crystal  symmetry  case  theory  result  observed
cubic NaLaRuH$_{6}$  F-43m, #216  +6.75% shear strain between [001] and [110]  LAK  computed smallest direct gap 2.957 eV  -
B3 zinc monoxide  -  -2.4% uniaxial strain along [110]  HSE06  computed smallest direct gap 2.340 eV; energy relative to the unstrained cell 2.833 meV/atom; uniaxial stress, positive in tension -3.181 GPa  unstrained ZnO (zinc blende, F-43m): band gap = 3.27 eV
tetragonal Sr$_{2}$InO$_{3}$H  I4mm, #107  -  TASK  computed smallest direct gap 4.827 eV  -
orthorhombic AuBiOTe  Cmme, #67  -  HSE06  computed smallest direct gap 0.622 eV  -
rhombohedral Hg$_{7}$S$_{5}$Se$_{2}$  R3m, #160  -  HISS  computed smallest direct gap 0.292 eV  -
TiOsIrAl  F-43m  -  HSE06  computed smallest direct gap 1.355 eV  -
orthorhombic Sc$_{2}$InN$_{3}$  Pmmm, #47  -  RS-DDH  computed smallest direct gap 1.647 eV  -
rhombohedral NaSbSe$_{2}$  R-3m, #166  -1.5% biaxial strain in the (11-20) plane  PBEsol+D3(BJ)  computed smallest direct gap 0.771 eV  unstrained NaSbSe2 (Fm-3m): band gap = 1.3 eV (298 K, approximate)